HSEsol predicts that O8SrTiV2 (space group P-3m1, No. 164) has a calculated smallest direct gap of 3.667 eV.